Simulation summary

[r2SCAN] KSc5Ir4Ag2 (0 0 1) surface (P4/mmm): electron work function = 2.49 eV
[r2SCAN+rVV10] CsSiF5 (01-18) surface (R3m): surface energy per unit area = 0.14 J/m^2
[r2SCAN] SrIrIn4 (Pmma): B_0 = 66 GPa
[r2SCAN+rVV10] Ba2PI (R-3m): E_form = -1.71 eV/atom
[r2SCAN+rVV10] Ru2SnTe (Pmn21) (remark: the magnetic order is undecided): net magnetization = 0.00 Bohr magnetons per atom
[PBEsol] Sn3B2S6 (R-3m): net magnetization = 0.00 Bohr magnetons per atom
[DD-r2SCANH with spin-orbit coupling] (CO2)(TeF6) (R-3): bandgap difference (lowest direct − fundamental, DD-r2SCANH) = 0.03 eV
[r2SCAN] Zr3Si (1 2 0) surface (P42/n): electron work function = 3.63 eV
[r2SCAN+rVV10] AgAsSe (Pnma): theoretical density = 5.78 g/cm³, formation energy with respect to competing phases = 48 meV/atom, cohesive energy E_c = 3.04 eV/atom, electronic DOS g(E_F) = 0.08 per eV per atom
[r2SCAN] Ba4GeO3 (1 0 3) surface (P21/m): r2SCAN energy change on adsorption of NH3 without dissociation = -0.80 eV
[a search for surface states (r2SCAN+rVV10)] AgCuMgSiTe3Se (P1) (remark: may differ on a face or cut of like energy; a learned potential puts a cut that couldn't be used 0.06 J/m² lower): calculated extension of empty surface states into the gap from the conduction band edge = 0.35 eV, calculated energy by which filled surface states extend into the bandgap = 0.15 eV, calculated energy range of the band gap covered by surface states = 0.50 eV
[r2SCAN] AgCu6O8 (Pmn21): calculated band gap = 0.00 eV